First-principles data

Task: estimate the HSE06 result for a Si–Si defect pair (SiHf–SiHf) in o-hafnium dioxide in Pca21 (charge +1, spin 1/2, about C1 symmetry, nucleus: Si with 5 O at 1.69 to 1.81 Å, part of the defect, 1.81 Å from the atom with the most spin) (remark: a lower, rearranged state exists; the electron may be partly the host's own).
Answer: N↑ − N↓ in the atom's Voronoi cell -0.014 electrons, atomic s spin population ρs (PAW sphere) -0.004 electrons, p contribution to the site's PAW-sphere spin magnetisation -0.007 electrons and d-orbital spin population in the atom's PAW sphere -0.003 electrons